First-principles data

ordered In0.5Ga0.5Se, freestanding sheet, two layers, turned 180°, Se over a hollow / PBE0@PBE / calculated E_g (direct) 2.315 eV
Mg2TeSe (space group P4/nmm), 2 + 2 superlattice / SevenNet-l3i5 (machine-learned potential) / bulk modulus 44 GPa